First-principles data

compound & space group & case & method & remark & calculated largest energy gap near the Fermi level [eV] & calculated energy gap between occupied and unoccupied states [eV] \\
\hline
CuPN2 & I-42d & - & SCAN & - & 2.131 & 2.131 \\
Na3Cu2SbO6 & C2/m & Bi substituting for Cu, 1 in 6 & GAM & not the ground state & 1.235 & 0.000 \\